Calculated properties

formula & system & functional & remark & activation energy from the adsorbed reactant [eV] \\
\hline
reaction Ru(CH2CHCH2)2(cod)* → Ru(CH2CHCH2)(CH2CCH2)(cod)* + H* on Ru(0001) precovered with 10.1 H per nm² & 1.59 nm² cell, cod: 1,5-cyclooctadiene & optB88-vdW//rev-vdW-DF2 & the same calculation in rev-vdW-DF2 missed its lab check on clean surfaces' barriers; the search may have missed a lower arrangement of the layer & 0.99 \\
elementary step CH3CH(CH3)OH(ad) → CH3CH(CH2)OH(ad) + H(ad) on acac-modified Ir(111) (ligand density 3.1 nm⁻²) & 1.61 nm² cell, acac: acetylacetonate & RPBE//rev-vdW-DF2 & the layer has a lower arrangement that the search missed; the layer rearranges into a higher form than its reference, and a lower one may exist; the search may have missed a lower arrangement of the layer; the reactant is unbound in this method, so this means little & 1.46 \\